Computed values

compound & space group & system & functional & computed energy gap [eV] \\
\hline
LaFClI & R3m & +0.75% biaxial strain in the (0001) plane & TPSSh & 4.03 \\